* Pb4S2Se3Sn [R-3m], (0001) biaxial strain, ε = +2%: HSE06 hybrid DFT calculated smallest valence-to-conduction band gap at the same k-point 0.677 eV